When CrMo2Se2S4 (R3m) is calculated with r²SCAN+rVV10, the average QTAIM charge of Cr is 1.10 e, the average QTAIM charge of Mo is 1.32 e, the average QTAIM charge of Se is -0.54 e and the average QTAIM charge of S is -0.66 e. We ran r²SCAN+rVV10 on Ba8P3N (No. 21) and found that its ΔEf is -0.89 eV/atom.